{"compound": "Ca5Se4Te", "space_group": "I4/m", "system": "-1% biaxial strain in the (001) plane", "method": "r2SCAN+D3(BJ)-ATM", "elastic strain energy [meV/atom]": 2.254, "direction-averaged in-plane stress σip (positive for tension) [GPa]": -1.376}
{"compound": "NbPt2Al3", "space_group": "P4/mmm", "method": "PET-OMAD-S (machine-learned potential)", "bulk modulus B [GPa]": 171}
{"compound": "B5N2P2Sb", "space_group": "R3m", "method": "r2SCAN", "remark": "doubtful", "density of states N(E) averaged over approximately EF ± 0.2 eV [states/eV per atom]": 0.137}
{"compound": "Ta6Cr2MoCo3", "space_group": "Immm", "method": "HISS", "cell volume per atom [Å3/atom]": 15.0}